Calculations on the reaction [C6H6N]* + Mo(MeCp)(CO)2(NO) → [C6H6N]Mo(MeCp)(CO)(NO)* + CO (Mo(MeCp)(CO)2(NO) = dicarbonyl(methylcyclopentadienyl)(nitrosyl)molybdenum) at a full inhibitor layer of aniline (bound by aniline + OH* → C6H6N* + H2O; 4.5 per nm²), less one molecule per cell, on amorphous Al2O3 with 7.2 OH per 100 Å² of surface (at a gas pressure of 10 Pa, in a 1.11 nm² simulation cell) with transition-state theory on rev-vdW-DF2//r²SCAN+rVV10 (remark: not checked against measurements; an unconfirmed saddle; one patch of a glass that a learned potential made; the slab has a lower form; with estimated vibrations) yield a common logarithm of the net per-site reaction rate in s⁻¹ at 150 °C, competition from other reactions ignored of -24.7, a common logarithm of the net per-site reaction rate in s⁻¹ at 250 °C, competition from other reactions ignored of -20.5 and a common logarithm of the net per-site reaction rate in s⁻¹ at 350 °C, competition from other reactions ignored of -17.6.

Calculations on the reaction Hf(MeCp)2Me2 → Hf(MeCp)2Me* + Me* (Hf(MeCp)2Me2 = dimethylbis(methylcyclopentadienyl)hafnium) on model native oxide of W: a-WO3, 4.1 OH nm⁻² (at a gas pressure of 10 Pa, in a 1.46 nm² simulation cell) with transition-state theory on HSE06-D3(BJ)//r²SCAN+rVV10 (remark: r2SCAN+rVV10 missed its lab check on sticking probabilities; one patch of a glass that a learned potential made; the product can fall back, so it assumes a further step that takes 1 s; with estimated vibrations) yield a common logarithm of the net per-site reaction rate in s⁻¹ at 150 °C, competition from other reactions ignored of -0.9, a common logarithm of the net per-site reaction rate in s⁻¹ at 250 °C, competition from other reactions ignored of -2.2, a common logarithm of the net per-site reaction rate in s⁻¹ at 350 °C, competition from other reactions ignored of -4.2 and a common logarithm of the net per-site reaction rate in s⁻¹ at 450 °C, competition from other reactions ignored of -5.7.